Calculated properties

When tetragonal ordered LiMg0.5Cd0.5As (No. 115) is calculated with r²SCAN, the average volume per atom is 20.1 Å3/atom. We ran r²SCAN on the (11-20) surface of NaNiO6I (P312) (9.9 Å film) and found that its net magnetization is 0.11 μB per atom. When a neutral Pt-on-Ag antisite (8-fold site) in Ag3PtF7 (Cm) (33-atom cell) is calculated with HSE, the calculated energy gap between occupied and unoccupied states is 0.891 eV, the total magnetic moment per cell is 1 μB and the maximum local spin moment is 0.590 μB. When tetragonal AgCuSb (No. 139) is calculated with BEEF-vdW, the density of states within about 0.2 eV of the Fermi energy is 0.376 states/eV per atom.